Simulation summary

α-Bi2O3 (space group P21/c) by DFT (r2SCAN) -> ΔHf -1.2 eV/atom [measured: formation enthalpy = -1.196 eV/atom (298 K)]